Computed values

PET-OMat-S (machine-learned potential) gives CoNiSn [F-43m] (remark: not the ground state) a shear modulus (Hill average) of 24.58 GPa, a Young's modulus (Hill average) of 68.96 GPa, an elastic constant C11 of 149.0 GPa, an elastic constant C12 of 103.2 GPa, an elastic constant C44 of 25.76 GPa and a Poisson's ratio (Hill average) of 0.403.

hybrid DFT (HSE06) predicts that MnFe4Co2Pt [I4/mmm] has a density of states within about 0.2 eV of the Fermi level of 0.325 states/eV per atom, a spin polarisation near the Fermi level of -24.40 % and a largest spin moment on one atom of 3.501 μB.

rVV10 gives SiCl2F3Br [Cmce] (at 0.5 GPa) a volume of 20.3 Å³/atom.

DFT (r2SCAN) predicts that Cs2LiAgBr2Cl2 [Pmm2] (remark: doubtful: it includes the strain energy of another functional's geometry) has an energy of formation of -1.73 eV/atom.